Ba2GeN in P21/c by r2SCAN+rVV10 => bulk modulus 24 GPa
PuTe3 in Cmcm by r2SCAN+rVV10 => density 8.54 g cm⁻³, ΔE vs. competing phases -17 meV/atom, cohesive energy 3.77 eV atom⁻¹, total density of states (TDOS) at EF 0.40 per eV per atom
Pt8Al in I4/mmm, (301) surface by BEEF-vdW, on RPBE's structures => adsorption energy ΔE_H calculated with the BEEF-vdW functional -0.29 eV, adsorption energy ΔE_S calculated with the BEEF-vdW functional -1.69 eV, E_ads(H) − E_ads(S) (BEEF-vdW) 1.40 eV
Gd4Mg3Co2 in P2/m by r2SCAN => density 6.11 g cm⁻³, ΔE vs. competing phases 11 meV/atom, cohesive energy 3.50 eV atom⁻¹, total density of states (TDOS) at EF 0.72 per eV per atom
Zn2SiO4-IV, Al_{i} by the study of a defect (r2SCAN, against HSE06's band edges) => defect formation energy at mid-gap under the most favorable growth conditions 1.17 eV, energy to form the interstitial from its elemental reservoir at a mid-gap Fermi level -2.43 eV
Sc2PdAg in P4/mmm by r2SCAN => V/N 18.9 A^3/atom
Sc4GaTe in P4/nmm by r2SCAN+rVV10 => V/N 21.9 A^3/atom
tetragonal perovskite SrHfO3 by G0W0 with spin-orbit coupling => calculated band-gap energy 6.33 eV; vs measured: SrHfO3 (cubic perovskite, Pm-3m): band gap = 6.1 eV
Mn3Pt7 in C2/m, (001) surface by r2SCAN => WF 4.76 eV
NdRh6Sb4 in P-6m2 by r2SCAN (remark: 4f levels left out) => calculated band-gap energy 0.00 eV
Sc2MoO6 in P42/mnm, (110) surface by r2SCAN+rVV10 => ionization potential 7.30 eV
Y3Fe5Al19 in Cmcm by r2SCAN => density 3.97 g cm⁻³, ΔE vs. competing phases 84 meV/atom, cohesive energy 4.13 eV atom⁻¹, total density of states (TDOS) at EF 0.46 per eV per atom
Ag8Zn2Ga in C2/m by r2SCAN => density 9.68 g cm⁻³, ΔE vs. competing phases 23 meV/atom, cohesive energy 2.61 eV atom⁻¹, total density of states (TDOS) at EF 0.26 per eV per atom
NbRh2 in Cmmm by r2SCAN => calculated band-gap energy 0.00 eV
Na2MnO2 in C2/c by r2SCAN => density 3.37 g cm⁻³, ΔE vs. competing phases 68 meV/atom, cohesive energy 3.85 eV atom⁻¹
Sm3ErO6 in Ia-3 by r2SCAN => formation energy per atom -3.78 eV atom⁻¹
B1 RbBr by r2SCAN+rVV10 => G 7 GPa, Young's modulus E 19 GPa; vs measured: shear modulus = 6.46 GPa (NaCl structure, polycrystal, 298 K, Voigt-Reuss-Hill average of single-crystal constants, from single-crystal elastic constants), Young's modulus = 16.71 GPa (NaCl structure, polycrystal, 298 K, Voigt-Reuss-Hill average of single-crystal constants, from single-crystal elastic constants)
Cu2SiSe3 in Cc by HSE06 => calculated minimum vertical gap between the valence and conduction bands 1.46 eV, calculated Eg^SOC 1.42 eV
MgHg2 in I4/mmm by PBEsol => density 11.16 g cm⁻³, ΔE vs. competing phases -16 meV/atom, total density of states (TDOS) at EF 0.25 per eV per atom
LaNi3PdGa in P2/m by r2SCAN => G 56 GPa, Young's modulus E 147 GPa
EuCu2Al3(10-10) in P6/mmm by PET-MAD => non-dissociative N2 adsorption energy for structures optimised and evaluated with a machine-learning interatomic potential -0.17 eV
CdGaSbS in R3m by r2SCAN => formation energy per atom -0.51 eV atom⁻¹
Ca3La2Ag3IrF18 in Pm by PBE0 => magnetization M 0.00 μB per atom
Tm5Te8 in C2/m, neutral v_{Te}, Te-rich by r2SCAN+rVV10 => ΔEf 1.17 eV
cubic GaAs, start: r²SCAN by GW (G₀W₀@r2SCAN) => calculated band-gap energy 1.47 eV; vs measured: band gap = 1.43 eV (zincblende)
Cs2CaI4 in I4/mmm by r2SCAN => magnetization M 0.00 μB per atom
Hg2CdTe3 in Cc by the study of doping limits (r2SCAN, against HSE06's band edges) => n-type doping limit (E_CBM − EF) -0.60 eV, p-type doping limit relative to the valence band maximum -0.27 eV
Fe7Co in Im-3m by r2SCAN => magnetization M 2.52 μB per atom
Lu2FeCo2 in Immm by r2SCAN => magnetization M 0.00 μB per atom
KLaCr2O8 in P21/c by r2SCAN+U => bulk modulus 42 GPa
Ta4BTe8 in Pbam by r2SCAN => G 25 GPa, Young's modulus E 55 GPa
Cu6Zn3Sn3Se4S8 in Cm, Na_{i} by the study of a defect (r2SCAN, against HSE06's band edges) => defect formation energy at mid-gap under the most favorable growth conditions 1.52 eV, energy to form the interstitial from its elemental reservoir at a mid-gap Fermi level -0.26 eV